pyrochlore Ta₂Ca₂O₇, at 2.5 GPa; DFT (r2SCAN); a-axis lattice constant: 10.38 angstrom; theoretical density: 6.580 g cm⁻³; average nearest-neighbor distance: 2.044 angstrom; minimum first-shell coordination distance d_min of Ca: 2.247 angstrom; maximum distance from Ca to its first-shell neighbors: 2.247 angstrom; relative volume change: -1.476 %; vs observed: Ta2Ca2O7 (pyrochlore, Fd-3m) at ambient pressure: a = 10.42 Å
Al₃PdZr₂ (space group R-3m); DFT (r2SCAN); a-axis lattice constant: 5.345 angstrom; c-axis length: 12.62 angstrom; theoretical density: 5.904 g cm⁻³; average nearest-neighbor distance: 2.753 angstrom; minimum first-shell coordination distance d_min of Al: 2.608 angstrom; maximum distance from Al to its first-shell neighbors: 2.672 angstrom
BeZn4Se2Te3 (space group Cm), at 3 GPa; DFT (r2SCAN); a-axis lattice constant: 21.12 angstrom; lattice parameter b: 4.068 angstrom; c-axis length: 5.743 angstrom; theoretical density: 5.672 g cm⁻³; average nearest-neighbor distance: 2.415 angstrom; minimum first-shell coordination distance d_min of Te: 2.422 angstrom
ZnBeTe₂ (space group R3m), +3% biaxial strain in the (0001) plane; DFT (r2SCAN); a-axis lattice constant: 4.291 angstrom; c-axis length: 20.16 angstrom; theoretical density: 5.107 g cm⁻³; average nearest-neighbor distance: 2.526 angstrom; minimum first-shell coordination distance d_min of Te: 2.441 angstrom; maximum distance from Te to its first-shell neighbors: 2.641 angstrom
Cd₄ZnS₂Te₃ (space group R3m); DFT (r2SCAN); a-axis lattice constant: 4.377 angstrom; c-axis length: 53.80 angstrom; theoretical density: 5.369 g cm⁻³; average nearest-neighbor distance: 2.598 angstrom
AuPS₂ (space group Cm), +2.4% uniaxial strain along [001]; HSE06+D3; a-axis lattice constant: 11.56 angstrom; lattice parameter b: 3.561 angstrom; c-axis length: 4.415 angstrom; theoretical density: 5.447 g cm⁻³; average nearest-neighbor distance: 2.081 angstrom; minimum first-shell coordination distance d_min of S: 1.924 angstrom
GaRhFeZr (space group F-43m); DFT (r2SCAN); a-axis lattice constant: 6.152 angstrom; theoretical density: 9.120 g cm⁻³; average nearest-neighbor distance: 2.664 angstrom; minimum first-shell coordination distance d_min of Zr: 2.664 angstrom; maximum distance from Zr to its first-shell neighbors: 2.664 angstrom
MgHgS2 (space group P-4m2), at 4 GPa; DFT (PBEsol); a-axis lattice constant: 4.062 angstrom; c-axis length: 5.455 angstrom; theoretical density: 5.331 g cm⁻³; average nearest-neighbor distance: 2.421 angstrom; minimum first-shell coordination distance d_min of Mg: 2.395 angstrom; maximum distance from Mg to its first-shell neighbors: 2.395 angstrom
BaGeAs₂O₈ (space group C2/m); DFT (r2SCAN); a-axis lattice constant: 8.106 angstrom; lattice parameter b: 5.324 angstrom; c-axis length: 7.813 angstrom; theoretical density: 4.823 g cm⁻³; conventional unit-cell parameter β: 94.98 degrees; minimum first-shell coordination distance d_min of Ge: 1.845 angstrom
CTe₂ (space group Pa-3), at 1.5 GPa; r2SCAN+D3(BJ); a-axis lattice constant: 7.232 angstrom; theoretical density: 4.693 g cm⁻³; average nearest-neighbor distance: 1.902 angstrom; minimum first-shell coordination distance d_min of Te: 1.902 angstrom; maximum distance from Te to its first-shell neighbors: 1.902 angstrom; relative volume change: -12.56 %
Zr3Ti6CN2 (space group C2/m); DFT (r2SCAN); a-axis lattice constant: 7.710 angstrom; lattice parameter b: 8.572 angstrom; c-axis length: 5.600 angstrom; theoretical density: 5.406 g cm⁻³; average nearest-neighbor distance: 2.127 angstrom; conventional unit-cell parameter β: 94.12 degrees
CoPO₄ (space group C2/m); r2SCAN+D3(BJ); a-axis lattice constant: 10.07 angstrom; lattice parameter b: 2.673 angstrom; c-axis length: 4.704 angstrom; theoretical density: 4.527 g cm⁻³; average nearest-neighbor distance: 1.731 angstrom; average distance from P to its 6 nearest neighbors: 1.735 angstrom